With HSE06 on r2SCAN geometries, we obtain for an O atom (bonded to 2 In and 1 Ga; 2.74 Å from the defect) at an O vacancy holding one H (charge -1; as H on metal; the missing O was bonded to 2 In and 1 Ga; nearest metals In at 1.8 Å, Ga at 2.1 Å, In at 2.4 Å, In at 3.5 Å and Ga at 3.5 Å) in amorphous InGaZnO4 generated with a cooling rate of 270 K/ps (remark: such values missed their lab check; a learned potential made the glass; it may ionize in a larger cell; metals trap two of the electrons, and in HSE06 such forms are almost never as stable as charge +1) a ¹⁷O quadrupolar coupling constant C_Q of 3.47 MHz.